DFT results

crystal & case & theory & remark & result \\
\hline
c-Si & Cr in an interstitial position adjacent to substitutional B (Cr_i–B_Si), net magnetization 4 μB (q = +1), 5 μB (q = 0) & HISS + one-dimensional multiphonon theory with HSE06 coupling & from an extrapolated curve; such values missed their lab check badly, and real capture can be far faster & direct multiphonon-emission cross section for valence-band hole capture at 300 K, q = 0 8.7e-17 cm² \\
GaN(10-10) with each surface Ga terminated by one F and each surface N by one H & etch step *NH + HI(g) → I (on 1 Ga) + *NH-H (HI splitting its H-I bond), lateral cell size: 0.99 nm² & transition-state theory on rev-vdW-DF2//r2SCAN+rVV10 & not checked against measurements & decadic logarithm of the barrier-crossing frequency per vacant site in s⁻¹ from the gas at 1 Torr and 25 °C -23.5; decadic logarithm of the barrier-crossing frequency per vacant site in s⁻¹ from the gas at 1 Torr and 250 °C -12.5; decadic logarithm of the barrier-crossing frequency per vacant site in s⁻¹ from the gas at 1 Torr and 600 °C -6.4; log10 of the rate constant in s⁻¹ for passage from the adsorbed state through the TS at 25 °C -20.4; log10 of the rate constant in s⁻¹ for passage from the adsorbed state through the TS at 250 °C -6.6; log10 of the rate constant in s⁻¹ for passage from the adsorbed state through the TS at 600 °C 0.7 \\
aqueous Si-Br bond hydrolysis in the halogen-etched Si model cluster Si(SiH3)3-Br & no additional explicit H2O molecules, 1 mol/L etchant, direct route without an adduct & PBE0-D3(BJ)/SMD//B3LYP-D4 & this method missed its lab check; rough, as its top isn't a saddle & ΔG‡(25 °C, largest rise from reactants or any earlier minimum) 114.0 kJ/mol; log10 of the per-bond transition state theory rate in s⁻¹ at 25 °C in pure H2O -7.2 \\
restructured C54 TiSi2(001) with 7.7 O nm⁻² adsorbed on the initially bare surface & removal of one surface atom as Ti(g), in-plane supercell area: 1.57 nm2 & RPBE//r2SCAN+rVV10 & not checked against measurements; a rebuilt layer, which a real surface needn't reach; an upper bound & minimum removal energy over the sites sampled, any ligands coming from the surface 6.33 eV \\
tetragonal SrTiO3 & H in an interstitial position adjacent to an Al substitutional on Ti (H_i–Al_Ti), charge +1, spin 1/2, about C1 symmetry, nucleus: H with 1 O at 0.97 Å and 2 Sr at 2.44 to 2.46 Å, part of the defect, 2.55 Å from the atom with the most spin & r2SCAN on HSE06 geometries & some of the distortion may be the host's own & isotropic ¹H HFCC a_iso 0.60 MHz; electron–nuclear dipolar coupling A_dip of ¹H (A∥ = A_iso + 2A_dip) 4.22 MHz; local spin population from Voronoi analysis -0.004 electrons \\
the second transition state in the aqueous cleavage of the Si-N bond of Si(NH2)F2-N(SiH3)2 (a cluster model of silicon nitride) by HF with HCl & 3 further explicit waters, etchant at 1 mol/L, its parts already together, associative path; at this point: Si-O forms and H transfer & B3LYP-D4/C-PCM & - & interatomic distance r(Si-N) for the bond to the departing group 1.776 Å; imaginary frequency magnitude 333 1/cm; length of the forming Si–O bond 2.123 Å; bond angle between the attacking and departing groups 177 ° \\
hydroxylated monoclinic HfO2(-111) with 2.3 terminal and 2.3 bridging OH/nm² & reaction O-H* + Mn(EtCp)2 → O-Mn(EtCp)* + EtCpH (first ligand exchange), 1.31 nm² simulation cell & HSE06-D3(BJ)//r2SCAN+rVV10 & not checked against measurements & desorption energy of the volatile product 0.60 eV \\
ZrO2 (polar orthorhombic, No. 29) doped with V on 3.12% of cation sites and N on 1.56% of anion sites & unstressed, disorder represented by a single Zr31VO63N quasirandom cell & r2SCAN+rVV10 & not checked against measurements & a lattice parameter 5.279 Å; lattice parameter b 5.052 Å; unit-cell dimension along the c axis 5.078 Å \\